Calculated properties

VZr₂S₄Se₂ [P3m1], at 2 GPa by r2SCAN+D3(BJ) => change in cell volume -5.215 %
intermetallic Pd₃InSn₂ [P6̄m2], at 4 GPa by r2SCAN => change in cell volume -3.196 %
In3Al2BP6 [P3m1], at 1.5 GPa by r2SCAN => change in cell volume -1.783 %
barium strontium cobalt phosphide (BaSrCo₄P₈) [P4/mmm], at 3 GPa by r2SCAN => change in cell volume -2.338 %
chalcopyrite magnesium germanium phosphide, at 3 GPa by HSE06 => change in cell volume -3.756 %
intermetallic CoPt₄Ni₃ [I4/mmm], at 4.5 GPa by PBEsol => change in cell volume -1.694 %
SnPb₂SiSb₄ [I4̄], at 3 GPa by r2SCAN => change in cell volume -4.958 %
MnBa₃Sb₂O₆ [P3̄m1], at 3 GPa by r2SCAN => change in cell volume -3.496 %
ordered In₀.₅Al₀.₅Se [I4̄2d], at 0.5 GPa by HSE06 => change in cell volume -2.084 %
SnCl2F [I4/mmm], at 6 GPa by HSE06 => change in cell volume -11.66 %
NbTiPbBaO₆ [I4/mmm], at 1.5 GPa by r2SCAN => change in cell volume -0.794 %
As₂SSe₂ [R3̄m], at 2 GPa by r2SCAN+D3(BJ) => change in cell volume -4.359 %
CS₂ (carbon disulfide) [P4₂/mnm], at 1 GPa by r2SCAN+rVV10 => change in cell volume -10.60 %
intermetallic Ti₃Co₂Cu₂ [I4/mmm], at 9 GPa by PBEsol => change in cell volume -4.948 %
yttrium tungsten oxide (Y₆WO₁₂) [R3̄], at 12 GPa by r2SCAN => change in cell volume -6.417 %
ruthenium boride (Ru₂B₃) [P6₃/mmc], at 10 GPa by r2SCAN => change in cell volume -2.981 %
Mn₂B (dimanganese boride) [I4/mcm], at 6 GPa by r2SCAN => change in cell volume -1.663 %
magnesium lead zinc sulfide (MgPb₂ZnS₄) [I4̄], at 1 GPa by PBEsol (remark: doubtful: the cells may differ in a second way, such as a distortion that only some of them made, so their differences needn't come from the stated change) => change in cell volume -14.57 %
Sr₂CaPBi [P4/mmm], at 1.5 GPa by HSE06 => change in cell volume -3.883 %
tantalum tungsten boride (Ta₃WB₃) [R3m], at 12 GPa by r2SCAN => change in cell volume -4.347 %
intermetallic Co₃AgAl₄ [P4/mmm], at 1.5 GPa by r2SCAN => change in cell volume -0.954 %
RbSbV₂O₆ [I4̄2m], at 3 GPa by r2SCAN => change in cell volume -1.512 %
Y3Ta2N5O2 [I4/mmm], at 15 GPa by HSE06 => change in cell volume -5.813 %
MoCo2Pt [I4/mmm], at 2.5 GPa by PBEsol => change in cell volume -0.935 %
rubidium potassium copper carbide (RbKCu₂C₄) [P4̄m2], at 4 GPa by HSE06 => change in cell volume -17.85 %
rubidium praseodymium selenide (RbPrSe₂) [R3̄m], at 1 GPa by PBEsol => change in cell volume -2.657 %
Sc4AgGa2In [R-3m], at 12 GPa by r2SCAN => change in cell volume -10.85 %
Ti2Co3Ni2Al3 [P4mm], at 4 GPa by PBEsol => change in cell volume -2.018 %
intermetallic AgNi₈In₃ [R3m], at 2.5 GPa by r2SCAN => change in cell volume -1.494 %
intermetallic MgYCu₂ [P6₃/mmc], at 20 GPa by r2SCAN => change in cell volume -16.55 %
Al₅InAs₄P₂ [P3m1], at 6 GPa by HSE06 => change in cell volume -6.537 %
Cs₃O₄F [I4/mmm], at 8 GPa by r2SCAN => change in cell volume -19.30 %